## N5NbTi4 in I4/m, biaxially strained by -3% in the (001) plane
GFN1-xTB (tight binding) results
mean atomic volume: 8.2 Å3/atom

## NbS6W2, sheet, in-plane strain: -1%, biaxial
GFN1-xTB (tight binding) results
N(E) within ~0.2 eV of EF: 0.632 states/eV per atom
strain-induced change in total energy: 2.052 meV per atom
average in-plane stress σ2D (+ tensile, − compressive): -1.129 N/m

## O3SiZn in C2/m, +1% uniaxial strain parallel to [010]
PBE0@PBE results
calculated band gap: 5.30 eV

## CaPt5 in P6/mmm
r²SCAN results
N(E) within ~0.2 eV of EF: 0.550 states/eV per atom

## Si4TiZr in Amm2
r²SCAN results
remark: doubtful: it includes the strain energy of another functional's geometry
ΔEf: -0.59 eV per atom

## MgO2Sn in P4mm
LDA+U results
hole conductivity effective mass (directional harmonic mean): 1.693 mₑ

## Mo5N6Nb in P-3m1
GGA-PBE results
mean atomic volume: 10.2 Å3/atom

## O8Ti3Zr in C2/m, at 12 GPa
r²SCANh results
calculated Eg^dir: 3.635 eV

## IrMn3 in P6_3/mmc, +4.5% uniaxial strain parallel to [1-100]
GGA-PBE results
mean atomic volume: 11.9 Å3/atom

## PbS4Sn3 in R-3m, at 3 GPa
GGA-PBE results
unit-cell edge length a: 4.093 Å
c lattice constant: 40.11 Å
mass per unit volume: 5.921 g/cm³
average nearest-neighbor distance: 2.885 Å
shortest bond length from Pb to its first coordination sphere: 2.944 Å
longest Pb–X distance (X = first-shell neighbor): 2.944 Å

## GaInNi4Zn2 in Pmmm
GGA-PBEsol results
N(E) within ~0.2 eV of EF: 0.544 states/eV per atom

## NaCl-type GaTe
PET-OMat-S (machine-learned potential) results
remark: doubtful: it includes the strain energy of another functional's geometry
ΔEf: -0.19 eV per atom
experiment: GaTe (C2/m): formation enthalpy = -78.8 kJ/mol (298 K, calorimetry)

## GaMnPd in P-62m
GGA-PBE results
total magnetic moment per atom: 1.28 μB per atom

## H6LiMg2NaPd2 in P-3m1
PBE+SOC results
mean atomic volume: 11.7 Å3/atom

## NiS2O5 in C2/c
r²SCAN results
total magnetic moment per atom: 0.00 μB per atom

## KLaO6Ru2 in I-42m, biaxially strained by -1.5% in the (001) plane
r²SCAN results
mean atomic volume: 11.9 Å3/atom

## CNTa2 in P-6m2, -1.2% uniaxial strain parallel to [0001]
SevenNet-0 (machine-learned potential) results
remark: without LO-TO splitting
highest Γ-point phonon frequency: 607 cm-1

## Hf2NiPtSn2 in R3m, (0001) plane strained biaxially by +1.5%, remaining dimensions unchanged
GGA-PBEsol results
calculated Eg^dir: 1.109 eV

## AsNb2P in Cm, +2% uniaxial strain parallel to [001]
GGA-PBE results
N(E) within ~0.4 eV of EF: 0.272 states/eV per atom

## CoNi3 in P6_3/mmc
LDA results
N(E) within ~0.2 eV of EF: 1.546 states/eV per atom
spin polarisation near the Fermi level: -78.35 %
maximum local spin moment: 1.670 μB
experiment: CoNi3 (Fm-3m): ordered moment = 1.9 μB (for Co, neutron diffraction)

## TiGeSe4 in P2/m
LDA results
remark: doubtful: it includes the strain energy of another functional's geometry
ΔEf: -0.57 eV per atom

## Bi3In2Sb in P-6m2
PET-OMAD-S (machine-learned potential) results
VRH shear modulus G: 5.80 GPa
modulus of elasticity (Hill average): 16.64 GPa
C11: 41.48 GPa
C12: 40.28 GPa
C13: 42.70 GPa
C33: 70.39 GPa

## Ba3O8SrZr2 in Amm2, +1.5% uniaxial strain parallel to [001]
r²SCAN results
strain-induced change in total energy: 1.766 meV per atom
axial stress under uniaxial loading (tensile positive): 2.421 GPa

## orthorhombic perovskite BaO3Ti, at 6 GPa
HSE results
calculated band gap: 3.54 eV
experiment: BaO3Ti (tetragonal, P4mm) at ambient pressure: band gap = 3.3 eV